Computed values

Crystal; Symmetry; System; Method; Remark; Result
beta-Si3N4; -; As-for-Si substitution (As(Si)), charge -3, atom: N with 2 Si at 1.70 to 1.71 Å and 1 As at 1.95 Å, 1.8 Å from the defect; PBEsol ΔSCF on r2SCAN geometries; such values missed their lab check; "ΔEB(N 1s) relative to the same site in the perfect lattice -2.16 eV; N 1s XPS chemical shift vs. the mean of all nitrogen sites in the defect-free crystal -2.06 eV"
diffusion of the Si self-interstitial along the coincidence interface of C54 TiSi2(001) with two sheets of graphene; -; matched at 1:4 surface cells, rotated by 0.1°, graphene strained by -2.8% and -3.4%, with a the shortest axis and c the longest; RPBE+D4; "the same calculation in r2SCAN missed its lab check; an idealized interface; its dispersion energy is unsure; may depend on the cell's width"; "migration barrier Em, [110] direction 1.65 eV; migration energy in the plane, orthogonal to [110] 1.41 eV; excess migration barrier over bulk for the easiest direction 1.28 eV; migration barrier in the easiest direction minus the bulk's, plus the segregation energy -0.64 eV"
the reaction C2H4* → CH2CH* + H* on Al/Sc-terminated Al3Sc(111) precovered with 13.8 N per nm²; -; 1.16 nm² cell; harmonic transition-state theory on r2SCAN+rVV10//rev-vdW-DF2; "the same calculation in rev-vdW-DF2 missed its lab check on clean surfaces' barriers; the surface itself rearranges; the layer rearranges into a higher form than its reference, and a lower one may exist; the layer rearranges into a lower form than its reference; the layer has a lower arrangement that the search missed; the barrier may be too high, as the path starts above the reactants' lowest state; counts from the reactant's rearranged layer; the top may be too high, as its layer is in a higher form than the reactant's; the layer is metastable"; log10(k_rev/s⁻¹) at 300 °C, per site at unit coverages -4.6
clean (110) surface of molybdenum; -; "N atom (bonded to N, and to 3 Mo of the surface; one of 2 alike) of intact adsorbed N2, coverage = 0.89/nm2"; r2SCAN ΔSCF on r2SCAN+rVV10 geometries; -; N 1s core-level binding energy relative to EF (calibrated against one experimental peak) 398.35 eV
wurtzite AlN with Ca on 8.33% of the cation sites and Zr on 8.33% of the cation sites; -; (0001) film at -1% biaxial strain, one quasi-random Al40Ca4Zr4N48 cell; PBEsol; not checked against measurements; "unit-cell parameter a 3.181 Å; c 5.090 Å"
AlN(0001) with three NH2 and one NH3 per four surface Al atoms; -; bis(ethylcyclopentadienyl)ruthenium adsorbed, 1.00 nm² supercell; rev-vdW-DF2//r2SCAN+rVV10; "not checked against measurements; crowded by its periodic images; the polar slab has an unscreened field"; adsorption energy for molecular (undissociated) adsorption, negative if favourable -0.71 eV
InGaZnO4 in a low-density amorphous state at 4.75 g/cm³; -; "In atom (neighbours O at 2.04, 2.11, 2.13, 2.16 and 2.20 Å; nearest metal In at 3.18 Å), quenched sample no. 6, free of defects"; r2SCAN ΔSCF; "not checked against measurements; a learned potential made the glass"; In 3d core-level shift (CLS) from the mean In binding energy in the pristine film -0.06 eV
α-Al2O3; R-3c; F on O's site next to N on O's site, in its lowest form at each charge; r2SCAN; "the pair may not be bound; not checked against measurements"; "relaxation volume at charge +2, Fermi level at the top of the valence band 6.4 Å³; relaxation volume in charge state +2 with the Fermi level at the conduction band minimum 22.3 Å³; gradient of formation energy against tensile biaxial strain, (001) plane, charge +2, p-type limit (EF at VBM) -37 meV/%; lowest slope of formation energy vs. tensile strain among defect orientations, uniaxial stress along [100], charge +2, Fermi level at the valence band maximum -23 meV/%; max ∂E_form/∂ε for [100] uniaxial stress, tension positive, maximum taken over orientations, charge state q = +2, εF = VBM 5 meV/%"
h-BN-like GaN with 16.7% Lu substitution on the cation sublattice, layers constrained to be planar; -; stress-free, Ga40Lu8N48 SQS supercell, one configuration; HSE06 on r2SCAN+rVV10 geometries; not checked against measurements; ΔE relative to wurtzite 357.7 meV per formula unit
amorphous In-Ga-Zn oxide (In:Ga:Zn = 1:1:4); -; "O atom (bonded to 1 Ga and 3 Zn; 2.96 Å from the defect) at an O vacancy holding one H (charge -1; as H on metal; the missing O was bonded to 1 In and 3 Zn; nearest metals Ga at 1.5 Å, In at 1.8 Å, Zn at 2.5 Å, Zn at 2.6 Å and Zn at 3.3 Å)"; r2SCAN; "such values missed their lab check; a learned potential made the glass; metals trap two of the electrons, and in HSE06 such forms are almost never as stable as charge +1; the sign means little, as η is near 1"; "nuclear quadrupole coupling constant C_Q of ¹⁷O -3.02 MHz; EFG asymmetry parameter η 0.99"
4H-SiC; -; As-for-Si substitution next to an O-for-C substitution (As(Si)–O(C)), 4H polytype, charge +2, spin 1/2, on the hexagonal site of C and the quasi-cubic site of Si, about Cs symmetry, nucleus: Si with 4 C at 1.86 to 1.89 Å, 2.97 Å from the atom with the most spin, mean of 2 alike; r2SCAN on HSE06 geometries; -; net unpaired spin inside the atomic Voronoi polyhedron 0.023 electrons
HfZrO4; Pc; N interstitial defect (N(i)), ordered alloy, ground-state structure in each charge state; HSE06; not checked against measurements; "ΔEf (q = -1, EF = E_VBM) at a hydrostatic volume change ΔV/V0 = -1.5% 104 meV; ΔEf (q = -1, EF = E_VBM) at a hydrostatic volume change ΔV/V0 = +1.5% -95 meV; formation energy at -2% (001) biaxial strain relative to the unstrained crystal, charge state -1, Fermi level at the valence band maximum 76 meV; formation energy at +2% (001) biaxial strain relative to the unstrained crystal, charge state -1, Fermi level at the valence band maximum -77 meV; ΔEf (q = -1, EF = E_VBM) at -1% strain under uniaxial stress along [100] 0 meV; ΔEf (q = -1, EF = E_VBM) at +1% strain under uniaxial stress along [100] -3 meV"